We ran r2SCAN+rVV10 on MoO2Cl2 adsorbed on a full inhibitor layer of aniline (bound by aniline → C6H6N* + ½ H2; 2.0 per nm²), less one molecule per cell, on bare W(110) (1.48 nm² cell) and found that its shortest distance from the molecule's O to the surface's W is 1.95 Å, its shortest distance from the molecule's Mo to the surface's W is 2.48 Å, its height of the precursor's Mo relative to the undisturbed layer's topmost non-H atom is -0.2 Å and its net Bader charge on the adsorbed molecule is -2.09 e.